Computed values

According to r2SCAN, the (116) surface of HfTiSb (I4/mmm) has a surface energy of 1.54 J/m2.
According to r2SCAN+rVV10, the (021) surface of Ca3Bi2O (Cmcm) has a surface energy of 0.74 J/m2.
According to r2SCAN, a (123̄2) slab of strontium hafnium oxide Sr₄HfO₆ (R3̄c) has a surface energy of 1.04 J/m2.
At the r2SCAN+rVV10 level, a (101̄2) slab of Y₃Te₂S (P3̄m1) shows a surface energy of 0.57 J/m2.
At the r2SCAN level, the (015) surface of Ca3Cu4Si4 (Immm) shows a surface energy of 1.13 J/m2.
According to r2SCAN, the (001) surface of La3Mg7Ir4 (C2/m) has a surface energy of 0.88 J/m2.
According to r2SCAN, a (011) slab of lutetium titanium tantalum oxide LuTiTaO₆ (P2₁/c) has a surface energy of 1.24 J/m2.
At the r2SCAN level, a (110) slab of Cd₂SnSiP₄ (I4̄) shows a surface energy of 0.75 J/m2.